{"compound": "(101) surface of α-cristobalite SiO₂ with 4.9 Q³ silanols/nm²", "system": "band of the Si-O stretch of OH bonded to Si (the higher in wavenumber of 2 such; one mode per cell) at the reacting site after the step O-SiMe3* + SiH2(NEt2)2 → O-SiH2(NEt2)* + SiMe3(NEt2) (earlier: SiMe3(NMe2) binds at O-H and loses NMe2 as HNMe2), cell area 1.6 nm²", "method": "rev-vdW-DF2", "remark": "the product may have lower forms", "d_avg of the bonds involved in the stretching mode [Å]": 1.627}
{"compound": "HfO₂(001) (monoclinic, hydroxylated, 7.6 bridging OH/nm²)", "system": "band of the O-H stretch of OH bonded to two Hf (4 modes per cell), cell area 1.1 nm²", "method": "r²SCAN+rVV10", "d_avg of the bonds involved in the stretching mode [Å]": 0.961, "Cartesian interatomic force constant along the bond [eV/Å²]": 49.6}
{"compound": "hydroxylated α-Al₂O₃(11̄02) surface with 4.1 terminal and 4.1 bridging OH groups per nm²", "system": "band of the antisymmetric Si-C stretch of CH3 bonded to Si (mixed with the rock of CH3 bonded to Si; one mode per cell) at the reacting site after the step O-H* + SiMe3(NMe2) → O-SiMe3* + HNMe2, cell area 1.2 nm²", "method": "GGA-PBEsol", "remark": "the product may have lower forms", "d_avg of the bonds involved in the stretching mode [Å]": 1.872}
{"compound": "β-Si3N4(0001) with 6.0 NH2 and 6.0 NH per nm²", "system": "band of the free N-H stretch of hydrogen-bonded NH2 bonded to Hf and Si (the lower in wavenumber of 2 such; one mode per cell) at the reacting site before the step N-H* + N-Hf(NH2)3* → (N)2Hf(NH2)2* + NH3 (earlier: HfCl4 binds at N-H and loses Cl as HCl, then NH3 replaces the grafted group's Cl with NH2, releasing HCl (three times)), 1.5 nm² cell", "method": "r²SCAN+rVV10", "d_avg of the bonds involved in the stretching mode [Å]": 1.018, "Cartesian interatomic force constant along the bond [eV/Å²]": 39.4}
{"compound": "bare Ru(0001)", "system": "band of the antisymmetric Ti-Cl stretch of Cl bonded to Ru and Ti (one mode per cell) at the reacting site after the step TiCl3* → TiCl2* + Cl* (earlier: TiCl4 dissociates at its bond to Cl), 1.0 nm² cell", "method": "rev-vdW-DF2", "remark": "the product may have lower forms", "d_avg of the bonds involved in the stretching mode [Å]": 2.335}
{"compound": "hydroxylated MgO(111), with 13.1 bridging OH per nm²", "system": "band of the O-H stretch of hydrogen-bonded OH bonded to three Mg (the lower in wavenumber of 2 such; one mode per cell) at the reacting site after the step O-H* + Hf(NMe2)4 → O-Hf(NMe2)3* + HNMe2, 0.9 nm² cell", "method": "rev-vdW-DF2", "remark": "the product may have lower forms", "d_avg of the bonds involved in the stretching mode [Å]": 0.988}
{"compound": "clean Si(001)-2×1", "system": "band of the antisymmetric Si-C stretch of C bonded to B and three Si (one mode per cell) at the reacting site after the step BH3(g) → BH2* + H* (at the two atoms of one dimer (bare Si and bare C)), 2.4 nm² cell", "method": "r²SCAN+rVV10", "remark": "the product may have lower forms", "d_avg of the bonds involved in the stretching mode [Å]": 2.015, "Cartesian interatomic force constant along the bond [eV/Å²]": 4.6}
{"compound": "a-InGaZnO₄ with 6.9 surface OH sites per nm²", "system": "band of the O-H stretch of hydrogen-bonded OH bonded to Ga and In (one mode per cell) at the reacting site after the step O-ZrCl3* + H2O → O-ZrCl2(OH)* + HCl (earlier: ZrCl4 binds at O-H and loses Cl as HCl), cell area 1.2 nm²", "method": "GGA-PBEsol", "remark": "one small patch, and a learned potential made the glass; other bonds also changed, which the equation doesn't show; the product may have lower forms", "d_avg of the bonds involved in the stretching mode [Å]": 1.007}
{"compound": "bare TiN(100)", "system": "band of the antisymmetric C-H stretch of CH3 bonded to Si (4 modes per cell) at the reacting site after the step SiMe3Cl → SiMe3* + Cl*, cell area 1.2 nm²", "method": "r²SCAN+rVV10", "remark": "the product may have lower forms", "d_avg of the bonds involved in the stretching mode [Å]": 1.096, "Cartesian interatomic force constant along the bond [eV/Å²]": 29.8}
{"compound": "Ir(111) + 1/4 ML O (fcc hollows, 2×2)", "system": "band of the C-H stretch of CH2 bonded to two C (the 3rd highest in wavenumber of 3 such; one mode per cell) at the reacting site after the step Ru(EtCp)2 → C14H17Ru* + H* (Ru(EtCp)2 dissociates at a C-H bond of an ethyl's CH3), cell area 1.0 nm²", "method": "r²SCAN+rVV10", "remark": "the product may have lower forms", "d_avg of the bonds involved in the stretching mode [Å]": 1.113, "Cartesian interatomic force constant along the bond [eV/Å²]": 23.6}
{"compound": "pristine Ge(001)(2×1)", "system": "band of the Ge-H stretch of GeH bonded to three Ge (one mode per cell) at the reacting site after the step SiH2Cl2(g) → SiHCl2* + H* (at the two atoms of one dimer (bare Ge and bare Ge)), cell area 2.6 nm²", "method": "GGA-PBEsol", "remark": "the product may have lower forms", "d_avg of the bonds involved in the stretching mode [Å]": 1.552}
{"compound": "adsorbate-free Al(111)", "system": "band of the C-O stretch of CO bonded to Al (mixed with the C-O stretch of CO bonded to Mo; one mode per cell) at the reacting site after the step Mo(CO)6 → Mo(CO)5* + CO*, cell area 1.1 nm²", "method": "rev-vdW-DF2", "remark": "the product may have lower forms", "d_avg of the bonds involved in the stretching mode [Å]": 1.153}
{"compound": "adsorbate-free Mo(110)", "system": "band of the C-H stretch of CH3 bonded to C (the higher in wavenumber of 2 such; 2 modes per cell) at the reacting site after the step SiH3(NiPr2) → SiH3* + NiPr2*, cell area 1.1 nm²", "method": "GGA-PBEsol", "remark": "the product may have lower forms", "d_avg of the bonds involved in the stretching mode [Å]": 1.104}
{"compound": "GaN(0001), with three Cl for every four top Ga atoms", "system": "band of the Ga-Cl stretch of Cl bonded to Ga (3 modes per cell), 1.0 nm² cell", "method": "GGA-PBEsol", "remark": "the slab has an unscreened polarization field", "d_avg of the bonds involved in the stretching mode [Å]": 2.170}